- IrPdIn [C2/m]: DFT-HSE06 theoretical bandgap energy 0.0 eV
- cubic CoNbSi [F-43m]: DD-RSH-CAM theoretical Eg^dir 1.526 eV
- orthorhombic Cu9RhSn2 [Immm]: DFT (LDA) theoretical bandgap energy 0.0 eV
- TlP [I4/m], at 1 GPa: DFT-PBEsol ρ 7.984 g cm⁻³, mean nearest-neighbour (NN) spacing 2.550 Å, avg. NN distance at the Tl site (9 neighbors) 3.263 Å
- orthorhombic STe2 [Fmmm]: rVV10 bulk elastic modulus 47 GPa
- trigonal As2Ge2Te5 [P-3m1], -2.25% uniaxial deformation along [11-20], cell otherwise fixed: rVV10 (remark: without LO-TO splitting) highest Γ-point phonon frequency 181 cm-1
- orthorhombic GaV [Cmmm]: DFT (LDA) polycrystalline transverse sound velocity 2.902 km s⁻¹, ΘD (elastic) 410.3 K
- orthorhombic Co5Ru [Cmmm]: DFT-PBEsol DOS within ~0.2 eV of EF 1.621 states/eV per atom, spin polarization near EF -11.47 %, max. atomic spin moment ms 1.304 Bohr magnetons
- tetragonal Al3MnRh2 [P4/mmm], with the lattice vectors of MnCo2Al3: AM05 DOS within ~0.2 eV of EF 0.468 states/eV per atom, spin polarization near EF -65.78 %, max. atomic spin moment ms 1.474 Bohr magnetons
- tetragonal Cd3Mg2Se5 [I-4m2], +0.5% biaxial strain parallel to (001): DFT-PBEsol (remark: doubtful) orientationally averaged electronic relative permittivity εr,∞ 6.293, n_avg (long-wavelength limit, mean over directions) 2.509
- hexagonal C2GaV4Zn [P-6m2]: DFT-PBEsol (remark: without LO-TO splitting) highest Γ-point phonon frequency 738 cm-1
- orthorhombic Mg3PbSe4 [Pmmm]: DFT-r2SCAN formation enthalpy -1.2 eV/atom